Within r2SCAN meta-GGA, Rh8In in I4/mmm, no. 139 is found to have a ρλ product along the least favorable axis of 8.16 ×10⁻¹⁶ Ω m² and a current spin polarization of 35 %.

BaMnCm2S5 in I4/mcm, no. 140 was studied in r2SCAN meta-GGA, where its electron band mass equals 0.82 m_0.